Calculated properties

1. neutral Al atom interacting with a neutral Ru atom in vacuum, lowest electronic state found, head-on collision, vs. center-of-mass energy: scalar-relativistic CCSD(T) (remark: not checked against measurements; a point of its curve is missing) minimum interatomic separation R_min in a collision at 1 eV 1.715 angstrom, minimum interatomic separation R_min in a collision at 3 eV 1.622 angstrom
2. Si0.5Ge0.5(100)-(2×1):H surface (one H per dimer atom), reaction Si-H* + SiH3(NiPr2) → Si-SiH3* + HNiPr2 (ligand exchange on a hydrogen-ended surface), cell cross-section 1.22 nm² parallel to the surface: rev-vdW-DF2//r2SCAN+rVV10 (remark: not checked against measurements; a higher saddle may lie on the way; one random arrangement of the alloy; the by-product is still bonded) ΔE‡_rev (adsorbed products) 0.41 eV